Ti$_{2}$W$_{2}$Co$_{2}$NiPt (space group Cmmm); DFT-PBEsol; volume 13.2 Å³/atom